DFT results

crystal	space group	system	functional	remark	result
Sr8Zr6TaMoO24	P-1	-	DFT (r2SCAN)	-	average volume per atom 13.7 Å3/atom
Bi<sub>4</sub>Y<sub>4</sub>CaTe	#139	hydrogen at an interstitial site (H<sub>i</sub>)	DFT (r2SCAN)	in a cell of 20 atoms	H binding energy (one added atom) -0.91 eV; ΔV on adding one H atom 2.5 Å^3